DFT results

* α-cristobalite SiO2(101) slab bearing 4.9 single silanols (≡Si-OH) per square nanometer of surface, band of the C-C stretch of CH bonded to two C and Hf (mixed with the bend of CH bonded to two C and Hf; the higher in wavenumber of 2 such; 4 modes per cell) at the reacting site after the step O-Hf(C5H5)2Cl* + H2O → O-Hf(C5H5)2(OH)* + HCl (earlier: HfCp2Cl2 binds at O-H and loses Cl as HCl), 1.6 nm² cell: PBEsol (remark: another conformer than in r2SCAN+rVV10; the product may have lower forms) ⟨d⟩ of the stretching bonds 1.418 Å